Simulation summary

* Tl2SrO4 in Fd-3m, pair: Sr Tl: a learned potential, in random cells that it relaxed and DFT didn't MLFF-predicted energy of ordering for MLFF-relaxed structures not relaxed in DFT 37 meV atom⁻¹